DFT results

With r²SCAN, we obtain for the (0001) surface of Hf6CN in P-31c a surface formation energy of 2.26 J/m^2.
With GGA-PBEsol, we obtain for Ag₃Cd₃In(001) surface in No. 40 (alternative termination) a surface formation energy of 0.78 J/m^2.
With r2SCAN+rVV10, we obtain for KAcS₂(001) surface in No. 123 a surface formation energy of 0.43 J/m^2.
With r²SCAN, we obtain for Ni₃BeSi₄(101̄7) surface in No. 166 (without spin polarization) a surface formation energy of 1.67 J/m^2.